In the lab, Mg2Sn (Fm-3m) shows a = 6.77 Å (fluorite type) and a density of 3.53 g/cm³ (298 K). Calculations on cubic Mg2Sn with PBE yield an a of 6.810 angstrom, a theoretical density of 3.519 g/cc, a mean distance to the closest neighbouring atom of 2.949 angstrom, a shortest Mg–neighbor distance in the first coordination shell of 2.949 angstrom and a longest Mg–neighbour distance in the first coordination sphere of 2.949 angstrom.